Simulation summary

## rhombohedral NaGeCl3 in R3c, +0.75% (0001) biaxial strain
HSE06 results
theoretical minimum direct band gap: 4.893 eV

## In3BAl2Sb6 in Pmm2
PBEsol results
density: 5.339 g/cm3
mean distance to the closest neighbouring atom: 2.583 Å
lattice parameter along the a axis: 4.342 Å
lattice constant b: 13.12 Å
c: 6.224 Å
average B-site bond length (4 nearest neighbors): 2.385 Å

## tetragonal Cd2GeSiP4 in I-4
PBEsol results
hole eff. mass (directional harmonic avg.): 0.234 m_e
Hill shear modulus: 38.58 GPa
Young's modulus (Voigt–Reuss–Hill average): 99.34 GPa
elastic stiffness constant C11: 116.5 GPa
elastic stiffness constant C12: 58.31 GPa

## monoclinic RbKPdBr2Cl2 in P2/m
vdW-DF2 results
ΔEf: -1.55 eV/atom

## monoclinic Rb4AuI2Cl in P2/m
r2SCAN results
lattice parameter along the a axis: 8.683 Å
lattice constant b: 5.007 Å
c: 8.703 Å
density: 3.852 g/cm3
mean distance to the closest neighbouring atom: 3.478 Å
conventional unit-cell parameter β: 109.4 deg

## orthorhombic Sr2GaSi in Amm2
HSE06 results
cell volume per atom: 29.6 Å³ per atom

## Ga3AlP2Sb2 in P3m1, -2% uniaxial strain along [11-20]
r2SCAN results
lowest zone-centre optic mode frequency (negative when imaginary): 42.61 cm^-1

## 4H-SiC in P63mc
QSGW results
theoretical minimum direct band gap: 4.744 eV
experiment: SiC (3C, F-43m): smallest direct gap 6.0 eV (298 K)

## tetragonal YAg2Si2 in I4/mmm
WC results
ΔEf: -0.47 eV/atom

## tetragonal Mo8Al3B in P422
MS1 results
ΔEf: 0.02 eV/atom

## rhombohedral In2Ga3NAs4 in R3m
SG4 results
remark: without LO-TO splitting
ω_max(Γ): 563 cm^-1

## tetragonal K4Na4SOSe2 in I4mm
AM05 results
ΔEf: -1.10 eV/atom